Calculated properties

Task: estimate the SCAN+rVV10 result for TaSeS in P3m1, No. 156 (3 + 3 superlattice).
Answer: cell volume per atom 20.8 A^3/atom